First-principles data

- MoMg6 (Fm-3m): MS-PBEl formation energy 0.30 eV per atom
- PdAuAg2Si6 (P2): optB86b-vdW (remark: doubtful: it includes the strain energy of another functional's geometry) formation energy 0.15 eV per atom
- NiAs-type IrSn (P63/mmc): DFT (PBEsol) density of states within about 0.2 eV of the Fermi level 0.393 states/eV per atom, mean Fermi velocity 7.780 10⁵ m/s
- MgGa6Al (P4/mmm): r²SCAN+rVV10 volume 17.2 Å³ per atom
- Cu2HgGeS4 (Ama2): DFT (PBEsol) formation energy -0.25 eV per atom
- Ba2PtNiO6 (Fm-3m): WC (remark: doubtful: it includes the strain energy of another functional's geometry) formation energy -1.50 eV per atom
- Ti3FePdNi3 (P4mm): PBEsol+DMFT largest lasting moment of a d shell in the paramagnet 2.536 μB, largest instantaneous moment of a d shell 2.750 μB
- Al2CS (P-4m2): DFT (PBEsol) formation energy -0.53 eV per atom
- Ti2NiSi2 (P4/mbm): SevenNet-0 (machine-learned potential) (remark: without LO-TO splitting) highest zone-center phonon frequency 451 cm⁻¹
- C4H4Cl2 (P-1), at p = 1.5 GPa: HSE06+D3 calculated band gap 3.43 eV
- In3Al3P4As2 (P3m1): r2SCAN meta-GGA calculated smallest direct gap 1.466 eV
- cubic double perovskite Sr2CrTaO6, AFM, alternating (001) planes: HSE06 hybrid DFT largest spin moment on one atom 2.791 μB
- Cu5Zn4Tl (P4/mmm): HISS calculated band gap 0.00 eV
- Al5Ga3N8 (C222), +0.75% uniaxial strain along [100]: HSE06 hybrid DFT calculated band gap 3.78 eV
- Ta2Al3Ti2 (R-3m): HISS density of states within about 0.2 eV of the Fermi level 0.628 states/eV per atom, elastic constant C11 221.5 GPa, elastic constant C12 119.5 GPa, elastic constant C13 82.26 GPa, elastic constant C33 277.9 GPa, elastic constant C44 47.37 GPa
- ZnSbP (R3m), on the lattice of HgSbP: DFT-LDA density of states within about 0.2 eV of the Fermi level 0.378 states/eV per atom, mean Fermi velocity 6.704 10⁵ m/s